Calculated properties

transition-state theory on r2SCAN+rVV10 predicts that the reaction B-O + H2 → B-H + H-O of one molecule with one B-O bond in BPSG with an atomic ratio B:P:Si = 3:2:14 (modeled as Si₂₈B₆P₄O₇₅) (at a representative 1.37 Å B–O bond, attacked B coordinated by 3 O, leaving O by 1 B and 1 Si, B–O–Si angle 138°) (remark: not checked against measurements; the glass is a bond-switching model; no tunnelling or back reaction) has a log10 of the prefactor in s⁻¹ (including the zero-point term, 900 °C) of 10.9.
transition-state theory on r2SCAN+rVV10 predicts that the reaction Si-O + H2O → Si-OH + H-O of one molecule with one Si-O bond in amorphous-phase La₂Si₂O₇ (one site chosen for a low-lying TS, bond length 1.59 Å, attacked Si neighbors: 4 O, leaving O neighbors: 1 Si + 2 La, angles to the bond: 105°, 141°) (remark: not checked against measurements; a learned potential made the glass; other bonds change too; includes the molecule's move from another atom, where it may react more easily; rough, as the saddle's unstable mode wasn't resolved; the attacked bond doesn't fully break; a higher saddle may lie on the way; no tunnelling or back reaction) has a log10 of the prefactor in s⁻¹ (including the zero-point term, 25 °C) of 12.1, a log10 of the prefactor in s⁻¹ (including the zero-point term, 400 °C) of 12.7 and a log10 of the prefactor in s⁻¹ (including the zero-point term, 900 °C) of 12.9.
transition-state theory on r2SCAN+rVV10 predicts that the reaction Si-O + HF → Si-F + H-O of one molecule with one Si-O bond in carbon-doped oxide (SiCOH) with one CH3 for every three Si (amorphous Si₃₀C₁₀O₅₅H₃₀ model) (local geometry of one site selected for a low transition state: Si–O 1.63 Å, Si–O–Si 127°, 4 O nearest neighbours at the attacked Si, 2 Si at the leaving O) (remark: not checked against measurements; the glass is a bond-switching model; no tunnelling or back reaction) has a log10 of the prefactor in s⁻¹ (including the zero-point term, 900 °C) of 12.0.
transition-state theory on r2SCAN+rVV10 predicts that the reaction Si-O + HCl → Si-Cl + H-O of one molecule with one Si-O bond in fluorosilicate glass (SiOF) with 7% F (modelled as Si36F8O68) (at one 1.6 Å bond picked as typical, with the attacked Si bonded to 3 O and 1 F, and the leaving O to 2 Si at an angle of 136° to the bond) (remark: not checked against measurements; the glass is a bond-switching model; the highest of 2 saddles; no tunnelling or back reaction) has a log10 of the prefactor in s⁻¹ (including the zero-point term, 900 °C) of 12.6.